First-principles data

formula & symmetry & theory & result & measured \\
\hline
CdMgSe₂ & Pna2₁ & HSEsol & high-frequency dielectric constant 5.07; lowest zone-center optical phonon frequency 41 cm⁻¹; ω_max(Γ) with LO–TO splitting 319 cm⁻¹ & - \\
orthorhombic TaNaO₃ & Pnma & DFT-HSE06 & high-frequency dielectric constant 4.37; lowest zone-center optical phonon frequency 55 cm⁻¹; ω_max(Γ) with LO–TO splitting 966 cm⁻¹ & - \\
ZnO & F4̄3m & DFT-r2SCAN & high-frequency dielectric constant 4.49 & ZnO (wurtzite, P63mc): electronic permittivity 3.75 \\
Ta₂Sr₅O₁₀ & Cmc2₁ & r2SCANh & high-frequency dielectric constant 3.47; lowest zone-center optical phonon frequency -104 cm⁻¹; ω_max(Γ) with LO–TO splitting 827 cm⁻¹ & - \\
AgYTe₂ & P4̄2₁m & DFT-r2SCAN & high-frequency dielectric constant 9.74 & - \\
Zn₃CdSe₄ & P4̄3m & DFT-r2SCAN & high-frequency dielectric constant 6.44 & - \\
zinc-blende CdTe & F-43m & DFT-r2SCAN & high-frequency dielectric constant 7.49 & electronic permittivity 7.21 (sphalerite) \\
Li4CuNi3(PO4)4 & Pm & HSE06, on the structure from r2SCAN+U & high-frequency dielectric constant 3.01 & - \\
Sr2YTaO6 & P21/c & DFT-r2SCAN & high-frequency dielectric constant 4.04; lowest zone-center optical phonon frequency 87 cm⁻¹; ω_max(Γ) with LO–TO splitting 800 cm⁻¹ & - \\
Cs2Hg3I8 & Cm & DFT-r2SCAN & high-frequency dielectric constant 4.24 & - \\
wolframite-type MoMnO₄ & - & HSE06, on the structure from r2SCAN+U+rVV10 & high-frequency dielectric constant 5.73 & - \\
BeAg₂SiS₄ & Pc & DFT-r2SCAN & high-frequency dielectric constant 5.84 & - \\
CaLaCrTiO6 & P21 & HSE06, on the structure from r2SCAN+U & high-frequency dielectric constant 4.99 & - \\
Ba₂SiTe₄ & P2₁/m & DFT-HSE06 & high-frequency dielectric constant 6.06; lowest zone-center optical phonon frequency -18 cm⁻¹; ω_max(Γ) with LO–TO splitting 381 cm⁻¹ & - \\
ScAsO3 & Pnma & DFT-r2SCAN & high-frequency dielectric constant 4.91; lowest zone-center optical phonon frequency 100 cm⁻¹; ω_max(Γ) with LO–TO splitting 763 cm⁻¹; mean infrared-active phonon frequency 249 cm⁻¹ & - \\
CdSb₂O₆ & P3̄1m & DFT-HSE06 & high-frequency dielectric constant 3.60; lowest zone-center optical phonon frequency 117 cm⁻¹; ω_max(Γ) with LO–TO splitting 717 cm⁻¹ & - \\
Dion–Jacobson Ta₃Ba₂CsO₁₀ & - & r2SCANh & high-frequency dielectric constant 3.89; lowest zone-center optical phonon frequency 44 cm⁻¹; ω_max(Γ) with LO–TO splitting 965 cm⁻¹ & - \\
KClO₄ & F4̄3m & DFT-HSE06 & high-frequency dielectric constant 1.95; lowest zone-center optical phonon frequency -90 cm⁻¹; ω_max(Γ) with LO–TO splitting 1203 cm⁻¹ & - \\
InPS₄ & I4̄ & B3LYP & high-frequency dielectric constant 4.63; lowest zone-center optical phonon frequency 78 cm⁻¹; ω_max(Γ) with LO–TO splitting 561 cm⁻¹ & - \\
schafarzikite-type NiSb₂O₄ & - & HSE06, on the structure from r2SCAN & high-frequency dielectric constant 4.57 & - \\
MgB₂O₄ & C2/c & DFT-r2SCAN & high-frequency dielectric constant 2.86 & - \\
TaNaN₂ & R3̄m & DFT-HSE06 & high-frequency dielectric constant 6.97; lowest zone-center optical phonon frequency -57 cm⁻¹; ω_max(Γ) with LO–TO splitting 689 cm⁻¹ & - \\
K2Cd2Si2O7 & P-31m & PBE0 & high-frequency dielectric constant 3.01; lowest zone-center optical phonon frequency 74 cm⁻¹; ω_max(Γ) with LO–TO splitting 1045 cm⁻¹ & - \\
ZrSe2 & P-3m1 & HSE06+D3 & high-frequency dielectric constant 10.89; lowest zone-center optical phonon frequency 122 cm⁻¹; ω_max(Γ) with LO–TO splitting 282 cm⁻¹ & - \\